Crystal & Space group & System & measured & Method & Computed band gap E$_{g}$ [eV] \\
\hline
TiNi$_{4}$Al$_{5}$ & P4/mmm & -1% (001) biaxial strain & - & HSE12 & 0.00 \\
C$_{4}$H$_{6}$Cl$_{10}$Ge$_{4}$ & P-1 & under uniaxial strain of -1% in the [010] direction & - & HISS & 5.96 \\
Mo$_{2}$N & I4$_{1}$/amd & +2.4% strain along [110], no Poisson relaxation & unstrained Mo2N (phase not stated): band gap 0 eV (a metal, no gap) & PBEsol+DMFT & 0.00 \\
Sn$_{2}$Cd$_{3}$S$_{3}$Se$_{2}$ & Imm2 & - & - & r²SCAN & 0.89 \\
CaRuCuSi$_{2}$ & I-4m2 & -1.5% (001) biaxial strain & - & GGA-PBEsol & 0.00 \\
Ni$_{2}$GeO$_{4}$ & Fd-3m & under uniaxial strain of +1.5% in the [110] direction & - & PBEsol+DMFT & 4.02 \\
RbZnP & P-6m2 & - & - & optB88-vdW & 0.77 \\
TiWRu3Co2Ni & I212121 & at 4 GPa & - & GGA-PBEsol & 0.00 \\